Sb on Hf's site in HfZrO4 (space group Pc) (polar orthorhombic phase, Hf and Zr in alternate (001) planes, charge -2, spin 1/2, about C1 symmetry, nucleus: Sb with 5 O at 2.04 to 2.45 Å, part of the defect, 3.32 Å from the atom with the most spin) was studied in r2SCAN on HSE06 geometries (remark: this charge is never the stable one; a lower, rearranged state exists; the isotropic part lacks core polarization; in a test radical the isotropic part was over 25% off the all-electron value), where its ¹²¹Sb isotropic hyperfine parameter a equals 302 MHz and its axial component (A∥ − A_iso)/2 of the antimony-121 hyperfine tensor equals 39.3 MHz.
Within PBEsol on HSE06 geometries, Sb_Al in sapphire (alumina) (charge -3, spin 1/2, about C1 symmetry, nucleus: Sb with 3 O at 2.12 to 2.34 Å, part of the defect and with the most spin) (remark: this charge is never the stable one; the isotropic part lacks core polarization; in a test radical the isotropic part was over 25% off the all-electron value) is found to have a ¹²¹Sb isotropic hyperfine parameter a of -203 MHz and an axial component (A∥ − A_iso)/2 of the antimony-121 hyperfine tensor of 422 MHz.